Computed values

Calculations on the reaction AlCl* → Al* + Cl* on Al/Rh-terminated RhAl(110) precovered with 7.9 P per nm² (in-plane cell area 1.01 nm²) with optB88-vdW//rev-vdW-DF2 (remark: the same calculation in rev-vdW-DF2 missed its lab check on clean surfaces' barriers; the layer has a lower arrangement that the search missed; the barrier may be too high, as the path starts above the reactants' lowest state; the surface itself rearranges; counts from the reactant's rearranged layer; the top may be too high, as its layer is in a higher form than the reactant's; the search may have missed a lower arrangement of the layer) yield an energy of the transition state relative to the gas-phase reactant of -0.17 eV and an energy of the transition state less that on the clean surface, both relative to the gas of 1.83 eV.

Calculations on the band of the Zr-Cl stretch of Cl bonded to Zr (one mode per cell) at the reacting site after the step Hf-O-H* + ZrCl4 → Hf-O-ZrCl3* + HCl (earlier: HfCl4 binds at O-H and loses Cl as HCl, then H2O replaces the grafted group's Cl with OH, releasing HCl (three times)) on α-cristobalite SiO2(101) with 4.9 single silanols per nm² (1.6 nm² cell) with DFT (PBEsol) (remark: not checked against measurements; the product may have lower forms; less sure, as it couples to atoms that were held) yield an infrared intensity (per cell, field normal to the surface) of 0.5 km/mol.

With RPBE//rev-vdW-DF2, we obtain for the reaction Ru(C6H6)(chd)* → Ru(cyclo[CCHCHCHCHCH])(chd)* + H* on Al-terminated RuAl(100) precovered with 14.9 Al per nm² (1.61 nm² cell, chd: 1,3-cyclohexadiene) (remark: the layer is metastable) an energy of the transition state relative to the gas-phase reactant of 1.56 eV.

Calculations on an O atom (bonded to 4 Zn; 2.92 Å from the defect) at interstitial H (charge -1; as a hydroxyl; nearest metals Zn at 2.3 Å, Zn at 2.4 Å, Ga at 2.6 Å, Zn at 2.9 Å and Ga at 2.9 Å) in amorphous oxide of Ga and Zn in the atomic ratio 1:1 with r2SCAN meta-GGA (remark: such values missed their lab check; a learned potential made the glass; metals trap two of the electrons; includes a lasting rearrangement of the glass) yield a quadrupole coupling C_Q of ¹⁷O of -1.62 MHz and a field-gradient asymmetry η of 0.47.

Calculations on the etch step PF3(g) → F (on 1 Ni) + PF2 (on 1 O), which forms POF2, where the POF2 is held as an anion (PF3 breaking its P-F bond) on NiO(100) at zero adsorbate coverage (surface area of 1.38 nm² per cell) with transition-state theory on rev-vdW-DF2//r2SCAN+rVV10 (remark: not checked against measurements; no Hubbard U) yield a log10 of the rate of crossing the barrier in s⁻¹ (from the gas at 1 Torr, per free site, 25 °C) of -0.5, a log10 of the rate of crossing the barrier in s⁻¹ (from the gas at 1 Torr, per free site, 250 °C) of 0.4 and a log10 of the rate of crossing the barrier in s⁻¹ (from the gas at 1 Torr, per free site, 600 °C) of 1.0.

Calculations on Be on Ga's site next to Fe on Ga's site in wurtzite GaN [P63mc] (in its lowest form at each charge) with HSE06 hybrid DFT (remark: not checked against measurements) yield a change in formation energy at a hydrostatic volume change of -1.5% (charge -1, Fermi level at the valence band top) of -116 meV, a change in formation energy at a hydrostatic volume change of +1.5% (charge -1, Fermi level at the valence band top) of 107 meV, a change in formation energy at -2% biaxial strain in the (001) plane (charge -1, Fermi level at the valence band top) of -320 meV, a change in formation energy at +2% biaxial strain in the (001) plane (charge -1, Fermi level at the valence band top) of 105 meV, a change in formation energy at -1% strain under uniaxial stress along [100] in the most favourable orientation (charge -1, Fermi level at the valence band top) of -90 meV and a change in formation energy at +1% strain under uniaxial stress along [100] in the most favourable orientation (charge -1, Fermi level at the valence band top) of 8 meV.

With RPBE//rev-vdW-DF2, we obtain for the reaction MoH2Cp2* + H* → MoHCp2* + H2* on Mo/N-terminated β-Mo2N(001) (remark: this method puts whole depositions too far uphill; an adsorbate's ring lies on the surface, and has nearly left its metal) a reaction energy (each species adsorbed separately) of 0.60 eV.

Calculations on Ge–O bond cleavage in Ge(OH)F₂-OSiH₃ (a cluster model of SiGe oxide) by aqueous OH⁻ (associative attack at 1 molar etchant, with 3 more water molecules included explicitly) with ωB97M-V/C-PCM//B3LYP-D4 (remark: this method missed its lab check) yield a Gibbs energy of the third intermediate relative to the separated reactants (adduct, 25 °C) of -84.3 kJ/mol, a Gibbs energy of the fourth transition state relative to the separated reactants (2 H transfers, 25 °C) of -47.7 kJ/mol, a Gibbs energy of the fourth intermediate relative to the separated reactants (adduct, 25 °C) of -69.6 kJ/mol, a Gibbs energy of the fifth transition state relative to the separated reactants (Ge-O breaks, 25 °C) of -68.3 kJ/mol and a Gibbs energy of the product complex relative to the separated reactants (25 °C) of -96.3 kJ/mol.

Calculations on C₂H₄O₂ binding to [TiO(C₂H₄O₂)(H₂O)₄]²⁺ in water (giving [TiO(C₂H₄O₂)₂(H₂O)₃]²⁺ + H₂O) (ligand, in any protonation state: acetate) with ωB97M-V/SMD//B3LYP-D4 with 12 explicit outer waters plus a DLPNO-CCSD(T) correction found without them (remark: not checked against measurements, and ωB97M-V/SMD's mean absolute error on binding constants is 2.5 log units) yield a log10 of the equilibrium constant at 25 °C of -3.0.

Calculations on a Ga atom (bonded to 4 O; 3.54 Å from the defect) at an O vacancy holding two H (charge +2; as one H on metal and a hydroxyl; the missing O was bonded to 2 In and 2 Ga; nearest metals Ga at 1.9 Å, Ga at 2.4 Å, In at 2.5 Å, In at 3.0 Å and In at 3.4 Å) in amorphous In-Ga-Zn oxide (In:Ga:Zn = 2:3:1) with r2SCAN meta-GGA (remark: such values missed their lab check; a learned potential made the glass) yield a quadrupole coupling C_Q of ⁷¹Ga of -21.9 MHz and a field-gradient asymmetry η of 0.51.

Calculations on a surface Cu atom (bonded to H and O, and to Si of the adsorbate; 0.7 Å below the adsorbate-free surface's top heavy atom) beside reacted trisilylamine (split into H8NSi3 (on Cu and O) and H (on Cu)) on bare Cu2O(111) (coverage 0.81 per nm²) with r2SCAN on r2SCAN+rVV10 geometries (remark: another termination may be more stable; the surface is metastable, as it has a lower form; other products may be lower) yield a Bader charge of Cu (ground state) of 0.46 e and a Bader charge of Cu (with the core hole, counting its charge) of 0.99 e.

With ωB97M-V/C-PCM//B3LYP-D4, we obtain for Zr–O bond breaking mediated by two HF in the ZrO₂ model compound Zr(OH)₃-OZr(OH)₃ in water (3 additional H2O treated explicitly, pre-associated etchant at 1 mol dm⁻³, initial addition of the new group to the metal as an alternative to the lowest route found) (remark: this method missed its lab check; the metal has fewer neighbors than in many solids, so may react far more easily than its film; the metal may hold too few waters; ωB97M-V's barriers on metals are below measured ones; forms with a further bridge, which can be much lower, were left out) a Gibbs energy barrier at 25 °C (largest rise from the reactants or any minimum reached first) of 66.5 kJ/mol.

With TASK on r2SCAN+rVV10 geometries, we obtain for 2H-WS2 (P63/mmc) with V on 3.12% of the W sites (5.7×10²⁰ cm⁻³) (bulk layered crystal, periodic array of neutral dopants, at the undoped r2SCAN+rVV10 lattice, no spin-orbit coupling) (remark: not checked against measurements) a shift of the valence band edge on doping (aligned at the host's cores) of 0.081 eV, a spectral weight kept by the valence band edge of 97 %, a share of the valence band edge on V of 6.7 %, a shift of the conduction band edge on doping (aligned at the host's cores) of 0.027 eV, a spectral weight kept by the conduction band edge of 98 % and a share of the conduction band edge on V of 4.7 %.

With HSE06 on r2SCAN geometries, we obtain for a Zn atom (neighbours O at 1.94, 2.02 and 2.06 Å; H at 1.74 Å; nearest metal Zn at 2.75 Å; 1.74 Å from the defect) at an O vacancy holding one H (charge -1; as H on metal; the missing O was bonded to 1 In and 3 Zn; nearest metals Zn at 1.9 Å, Zn at 2.1 Å, Zn at 2.1 Å, In at 2.2 Å and Zn at 3.1 Å) in amorphous oxide of In and Zn in the atomic ratio 1:3 (remark: such values missed their lab check; a learned potential made the glass; it may ionize in a larger cell; metals trap two of the electrons, and in HSE06 such forms are almost never as stable as charge +1) a quadrupole coupling C_Q of ⁶⁷Zn of -18.6 MHz and a field-gradient asymmetry η of 0.27.

With HISS, we obtain for hydrogen interstitial near the interface of nitrided SiO₂ on polar 4H-SiC surfaces (4.7 Å into the 4H-SiC from interface 2, the C face, (000-1), of 4H-SiC against nitrided SiO2, bonded to 1 C at charge +1, bonded to 4 Si at charge -1) (remark: one site in one model; its depth differs with its charge; the same calculation in HSE06 missed its lab check) a transition level above valence band of 4H-SiC (+1/-1) of 2.15 eV.

With HSE06 hybrid DFT, we obtain for Al on Ge's site next to F on O's site in alpha-quartz GeO2 [P3121] (charge +1, spin 1/2, about C1 symmetry, nucleus: O with 1 Al at 1.69 Å and 1 Ge at 1.73 Å, 2.76 Å from the atom with the most spin) (remark: HSE06, which gave the structure, may spread the hole too far) a net p spin on the atom (in its PAW sphere) of 0.077 electrons.

Calculations on hexagonal ZnO (P63mc) with Ce substituting for 2.78% of the Zn atoms (1.2×10²¹ cm⁻³) (neutral dopant superlattice, lattice fixed at the undoped r2SCAN value, C_s site, without SOC) with r2SCAN meta-GGA (remark: the same calculation in HSE06 missed its lab check; another form is close in energy, and other methods may prefer it) yield an optical effective mass along c (undoped host with as many electrons in rigid bands) of 0.457 m_e and an optical effective mass perpendicular to c (undoped host with as many electrons in rigid bands) of 0.477 m_e.

Calculations on solid Os(C9H5F3N3)2(CO)2 (C9H5F3N3 has SMILES FC(F)(F)c1cc(-c2ccccn2)[n-]n1) (molecular crystal, P2/c, Z = 4 (primitive cell), ordered model of the disordered structure) with PBE0-D4//rev-vdW-DF2 (remark: the same calculation in rev-vdW-DF2 missed its lab check on differences between like compounds; melting and decomposition are ignored; this method overstates metal-organics' vapor pressures, on average over tenfold; a very soft mode may overstate the entropy and pressure) yield a log10 of the vapor pressure in Pa (25 °C) of -8.7, a log10 of the vapor pressure in Pa (175 °C) of 0.2, a log10 of the vapor pressure in Pa (225 °C) of 2.0, a log10 of the vapor pressure in Pa (275 °C) of 3.4 and a sublimation temperature at a vapor pressure of 1 Torr of 502 K.

Calculations on the reaction Ge-S + HBr → Ge-Br + H-S of one molecule with one Ge-S bond in amorphous-phase GeS₂ (single typical site: bond length 2.22 Å, Ge under attack with 4 S neighbors, departing S with 2 Ge neighbors and a bond angle of 106°) with r2SCAN on r2SCAN+rVV10 geometries (remark: barely checked against measurements; a learned potential made the glass; probably about 0.2 eV too low, to judge by coupled cluster on molecules; the highest of 2 saddles) yield a transition-state energy (relative to the free gas and the empty glass) of 0.98 eV and an activation barrier (from the molecule's lowest state beside the bond) of 1.01 eV.

With PW6B95-D3(BJ)//ωB97X-D3(BJ), we obtain for the bimolecular gas-phase addition step HF + RuOF₄ → Ru(OH)F₅ (remark: not checked against measurements; spin-contaminated) an activation enthalpy at 298 K (from separated reactants, singlet path) of 156.5 kJ/mol.

With r2SCAN+rVV10 with HSE06 band edges, we obtain for a Hf dopant on an Al site in tetragonal ordered Ga₀.₅Al₀.₅Sb [P-4m2, No. 115] (ordered alloy, elemental reference states for all atomic chemical potentials) (remark: not checked against measurements) a formation energy with Fermi level in mid gap of 1.37 eV and a most stable charge with Fermi level in mid gap of 1 e.

Calculations on the reaction SiH2I2* → SiHI2* + H* on Si-terminated tetragonal WSi2(112) precovered with 12.9 O per nm² (1.24 nm² cell) with r2SCAN+rVV10//rev-vdW-DF2 (remark: the same calculation in rev-vdW-DF2 missed its lab check on clean surfaces' barriers; the surface itself rearranges; may include a further rebuilding of the surface) yield a reverse activation barrier from the separately adsorbed products of 1.68 eV and an energy of the transition state relative to the gas-phase reactant of 0.44 eV.

With HSE06 hybrid DFT, we obtain for a P dopant on a Si site in tetragonal ZrSiO₄ [I4₁/amd, No. 141] (net magnetization 1 μB (q = -2), 0 μB (q = -3), metastable geometry for q = -2) (remark: it has rearranged away from the named sites; one charge is never the lowest (negative U); such values missed their lab check) a relaxation energy (charge -2, from the geometry of charge -3) of 1.42 eV, a Huang Rhys factor (charge -2, from the geometry of charge -3) of 47, an effective phonon energy (charge -2, along the -2/-3 configuration coordinate) of 26 meV, a relaxation energy (charge -3, from the geometry of charge -2) of 1.59 eV, a Huang Rhys factor (charge -3, from the geometry of charge -2) of 38 and an effective phonon energy (charge -3, along the -2/-3 configuration coordinate) of 37 meV.

With HSE06 on r2SCAN geometries, we obtain for a Ga atom (bonded to 5 O; 2.66 Å from the defect) at interstitial H (charge -1; as a hydroxyl; nearest metals Ga at 2.4 Å, In at 2.4 Å, Ga at 2.5 Å, Zn at 2.6 Å and Ga at 2.7 Å) in amorphous In-Ga-Zn oxide (In:Ga:Zn = 1:4:1) (remark: such values missed their lab check; a learned potential made the glass; metals trap two of the electrons, and in HSE06 such forms are almost never as stable as charge +1) a quadrupole coupling C_Q of ⁷¹Ga of -13.4 MHz.